UIrSn (P-62m): theory against experiment

Lattice constant a. Measurements give 7.375 Å (Fe2P type, X-ray diffraction). Calculations give 7.259 Å with PBEsol.

Lattice constant c. Experiment gives 4.01 Å (Fe2P type, X-ray diffraction). Calculations give 4.025 Å with PBEsol.